DFT results

At the r2SCAN level, the (100) face of Pt₂Sn (I4/mmm, no. 139) (5.9 Å film) shows an average DOS within approximately ±0.2 eV of the Fermi level of 0.529 states/eV per atom.
According to rVV10, a 2D sheet of Al₂Te₅ (C2/m, no. 12) (3 layers) has a calculated E_gap of 0.97 eV.
At the HSE06 level, the (100) face of BeCd₂SeTe₂ (I-4m2, no. 119) (10.6 Å film) shows an average nearest-neighbor distance ⟨dNN⟩ of 2.532 angstrom, a slab thickness d between the centres of the outermost atoms of 9.106 angstrom and a minimum atomic pair distance r_min of 2.383 angstrom.
According to WC, the (311) face of L12 Ni₃Ge (4.3 Å film) (remark: doubtful: it includes the strain energy of another functional's geometry) has a surface energy of 2.45 J/m2.
At the r2SCAN level, a neutral tellurium antisite on the lead site in Pb₂CdSe₂Te (P-3m1, no. 164) (24-atom cell) shows an average displacement of first-nearest-neighbor atoms away from the defect site of -0.040 angstrom and a largest atomic shift in the host crystal of 0.406 angstrom.
At the HSEsol level, a 2D sheet of Mo₃S₅Te (remark: doubtful) shows an electron affinity (EA) of 3.57 eV.
At the vdW-DF2 level, a 2D sheet of AsP (P2₁/m, no. 11) (4 layers) shows an electron affinity (EA) of 4.51 eV.
According to PBEsol, Rh₄Sn₅ (Fmmm, no. 69) has an average DOS within approximately ±0.4 eV of the Fermi level of 0.422 states/eV per atom.
At the r2SCAN+rVV10 level, gallium substituting for boron in LaMn₂BSi₂ (P4/mmm, no. 123) (1 in 4) shows an average DOS within approximately ±0.4 eV of the Fermi level of 0.394 states/eV per atom, a spin polarization near EF of -22.13 %, a total spin magnetic moment of the cell of 21.68 μ_B and a largest local magnetic moment (spin contribution) of 2.983 μ_B.
According to MS-B86bl, a neutral vacant silicon site (site 1 of 2) in Ti₂Si₃ (Fmmm, no. 69) (30-atom cell) has an average DOS within approximately ±0.4 eV of the Fermi level of 0.486 states/eV per atom.
According to HSE06, ZrTi₂Mn (P4/mmm, no. 123) has a calculated E_gap of 0.00 eV.
According to TM, K₃MoO₃F₃ (R3, no. 146) has a calculated largest energy gap near the Fermi level of 4.233 eV and a calculated HOMO-LUMO gap of 4.233 eV.